Simulation summary

IrTiGe in No. 190 / optB86b-vdW / density of states N(E) averaged over approximately EF ± 0.4 eV 0.464 states/eV per atom
In4N2PAs in No. 8 / r2SCAN / density of states N(E) averaged over approximately EF ± 0.4 eV 0.090 states/eV per atom
Bi2Te3-type indium(III) telluride, copper-for-indium substitution (CuIn), 1 in 14 / rVV10 / density of states N(E) averaged over approximately EF ± 0.4 eV 0.496 states/eV per atom
W4TaN5 in No. 187, selenium-for-nitrogen substitution (SeN) (site 1 of 3), 1 in 20 / vdW-DF3-opt1 (remark: doubtful: the cells may differ in a second way, such as a distortion that only some of them made, so their differences needn't come from the stated change) / density of states N(E) averaged over approximately EF ± 0.4 eV 0.420 states/eV per atom